Calculated properties

Mo(110), with half a layer of O in threefold hollows (2×1), surface Mo atom (bonded to O, H and 10 Mo; 1.2 Å below the adsorbate-free surface's top heavy atom) beside the adsorbed product of the step SiH3(NiPr2) → SiH3* + NiPr2*, coverage 0.89 per nm² by PBEsol ΔSCF on r²SCAN+rVV10 geometries (remark: its lab check passed, but had no case like this; the product may have lower forms) → E$_B$(Mo 3d5/2) (E$_F$ = 0, calibrated to one experimental line) 227.94 eV, Mo 3d5/2 binding energy shift relative to the substrate peak 0.05 eV